DFT (LDA) run on InI (Cmcm), sheet, 1 layer finished: conduction band minimum below the vacuum level = 2.86 eV
PW91 run on GeSc2Se2Te2(010) slab (Imm2), 8.5 Å thick layer finished: calculated band gap = 0.56 eV
PBE+D3(BJ) run on scandium sesquitelluride (R-3m), two-dimensional structure, 1-layer finished: IP = 5.17 eV
DFT-PBEsol run on TiSiC2 (P3m1), substitutional vanadium on the Si site (site 2 of 2), +2% biaxial strain in the (0001) plane (indexed on the ordered cell), 25% V doping (remark: doubtful: the moment doesn't fit the electron count, so bands are partly filled on this k-mesh) finished: M_tot per cell = 0.737 μ_B, maximum local spin moment = 0.419 μ_B
MACE-MPA-0 (machine-learned potential) run on M'-YTaO4 (P2/c), neutral Y vacancy, 24-atom cell, from the pure elements finished: energy of formation = 12.57 eV
HSE06@PBE run on NaRbF2 (P4/mmm) finished: calculated band gap = 6.85 eV
r2SCAN+SOC run on TiZrTe2Se2, two-dimensional structure finished: vacuum work function = 5.12 eV
optB88-vdW run on Sn5C3 (P-43m) finished: electronic density of states near the Fermi level (within about 0.4 eV) = 0.187 states/eV per atom
vdW-DF-C09 run on GaAlY2Sc4N8 (Fmmm) (remark: doubtful: it includes the strain energy of another functional's geometry) finished: enthalpy of mixing ΔH_mix from the Pmmm end members Sc2YGaN4 and Sc2YAlN4 = -1.999 meV atom⁻¹
HSE06@PBE run on t-zirconium oxide(100) slab, 3.6 Å thick layer finished: calculated lowest direct band-gap energy E_dir = 5.511 eV [experiment: ZrO2 (tetragonal, P42/nmc): smallest direct gap = 5.87 eV (film, nanostructure, 5 nm layers in Al2O3 nanolaminate, Al2O3 absorption subtracted, optical transmission and reflection)]
DFT-r2SCAN run on ZrTiSrBaO6 (F-43m), substitutional Bi on the Ti site, 1 out of 4 (remark: doubtful) finished: M_tot per cell = 0.474 μ_B, maximum local spin moment = 0.085 μ_B
DFT-PBEsol run on InGaPAs (P1) finished: calculated energy of the lowest unoccupied state relative to the highest occupied state = 0.000 eV
RPBE run on Al2ScGaO6 (R3) (remark: doubtful: it includes the strain energy of another functional's geometry) finished: enthalpy of mixing ΔH_mix from the R3 end members GaAl3O6 and GaSc3O6 = 32.02 meV atom⁻¹
HSE06@PBE run on PbSrF4(11-20) slab (R-3m), 4.1 Å thick layer finished: IP = 7.63 eV
r2SCAN+rVV10 run on hcp Ni (P63/mmc), (10-10) surface, 10.6 Å film finished: total magnetic moment per atom = 0.73 μB per atom
DFT-PBE run on Ti2CaSrO6(100) slab (I-42m), 10.8 Å thick layer finished: IP = 6.38 eV
DFT-PBEsol run on AuLiO (Cmme), neutral O vacancy defect, supercell of 24 atoms finished: mean radial displacement of the defect's first coordination shell (positive outward) = -0.193 Å, maximum host-atom displacement = 0.360 Å
DFT-r2SCAN run on 4H-carborundum, substitutional N on the C site (site 2 of 2), 6.25% N substitution (remark: doubtful) finished: M_tot per cell = 0.188 μ_B, maximum local spin moment = 0.013 μ_B
SevenNet-l3i5+D3(BJ) (machine-learned potential) run on Mo2S3Te (P3m1), neutral S vacancy (site 3 of 3), 24-atom cell, from the pure elements finished: energy of formation = 3.20 eV
DFT-PBE run on GaB5As6 (Cm), neutral As vacancy defect (site 4 of 6), supercell of 36 atoms finished: M_tot per cell = 0.989 μ_B, maximum local spin moment = 0.227 μ_B
optB88-vdW run on AuNiSb2 (P-3m1) finished: calculated band gap = 0.00 eV
DFT-PBE run on Na2CsBO3(100) slab (Pmmn), 14.7 Å thick layer finished: surface energy = 0.60 J m⁻²
vdW-DF-cx run on Ti4Si3Ge (Fmmm), substitutional Ni on the Ge site, 1 out of 4 (remark: doubtful: it includes the strain energy of another functional's geometry) finished: substitutional energy = -0.41 eV
DFT-PBEsol run on Li2SbNbO6 (R-3), neutral Nb on the Sb site, 40-atom supercell, referenced to the pure elements (remark: doubtful) finished: energy of formation = -4.62 eV